Computed values

We ran rev-vdW-DF2 on SiHI2 on the Si-terminated (111) surface of CoSi2 precovered with 5.4 Co/nm² (1.12 nm² cell) and found that its shortest bond from adsorbate I to surface Co is 2.57 Å, its shortest bond from adsorbate Si to surface Co is 2.28 Å, its shortest bond from adsorbate Si to surface Si is 2.77 Å, its shortest bond from adsorbate H to surface Co is 1.65 Å, its longest I-Si bond length within the adsorbate is 2.75 Å and its Si-H bond length within the adsorbate is 1.67 Å.